In-doped wurtzite Al0.67Sc0.33N with In on 4.17% of cation sites, stress-free, one quasi-random Al30Sc16In2N48 cell / HSE06 / static dielectric constant perpendicular to c at fixed strain 9.35 / static dielectric constant along c at fixed strain 12.82